Q: What does PET-OMat-S (machine-learned potential) give for the (100) NbW₂Mo₄ surface [Fmmm] (7.9 Å thin film)?
A: The surface energy σ is 3.32 J/m^2.

Q: What does r²SCAN give for the (11-20) surface of CdGa2HfO6 [P-3m1] (6.8 Å film)?
A: The surface energy σ is 0.96 J/m^2.

Task: estimate the PET-OMat-S (machine-learned potential) result for the (101̄0) Ni₂AgIn surface [P3̄m1] (10.2 Å thin film).
Answer: surface energy σ 1.17 J/m^2

Task: estimate the HISS result for the (101̄0) Ca₃ZnAl₃Ge₂ surface [P6̄2m] (6.0 Å thin film) (remark: doubtful: it includes the strain energy of another functional's geometry).
Answer: surface energy σ 1.08 J/m^2

Task: estimate the r²SCAN result for the (110) surface of MgNbPt2 [P4/mmm] (6.1 Å film).
Answer: surface energy σ 1.98 J/m^2

Task: estimate the r²SCAN result for the (110) surface of Ba5Mg [P4/mmm] (12.3 Å film).
Answer: surface energy σ 0.33 J/m^2

Task: estimate the MACE-MPA-0 (machine-learned potential) result for the (110) CsCl₂ surface [I4/mmm] (10.0 Å thin film).
Answer: surface energy σ 0.08 J/m^2

Q: What does r²SCAN give for the (110) surface of CrMn2Al [P4/mmm] (6.0 Å film) (remark: doubtful: it includes the strain energy of another functional's geometry)?
A: The surface energy σ is 1.45 J/m^2.